## orthorhombic Pb₂ZrF₈ (lead zirconium fluoride) (Pnma, #62)
DFT-r2SCAN results
mean Bader basin volume (Pb): 20.3 Å³
mean Bader basin volume (Zr): 9.2 Å³
mean Bader basin volume (F): 12.8 Å³

## rhombohedral Sr₃PdPt₈ intermetallic (R-3m, #166)
DFT-r2SCAN results
permittivity at 633 nm (ε1): -8.2
permittivity at 633 nm (ε2): 23